Computed values

We ran DFT-PBEsol on a (100)-oriented surface of tetragonal CaIrGa3 intermetallic (No. 107) (6.3 Å film) (remark: doubtful: the cell's symmetry or starting geometry may have kept it from a lower structure) and found that its work function is 3.98 eV.